First-principles data

revPBE gives the (1 1 0) surface of B2 RuTi (Pm-3m) (13.1 Å slab) a density of states N(E) averaged over approximately EF ± 0.2 eV of 0.637 states/eV per atom.